Simulation summary

low-density amorphous InGaZnO4 (5.53 g/cm³), In atom (bonded to 4 O at 2.03 to 2.10 Å), non-defective cell, melt-quench realization 6; HSE06 on r²SCAN geometries (remark: such values missed their lab check, which had only other elements; a learned potential made the glass; the sign means little, as η is near 1); QCC C_Q for In-115 -136 MHz